Computed values

We ran rev-vdW-DF2 on C* on Rh(111) with 3.0 pre-adsorbed I* per nm² (1.01 nm² cell) and found that its shortest bond from adsorbate C to surface Rh is 1.89 Å.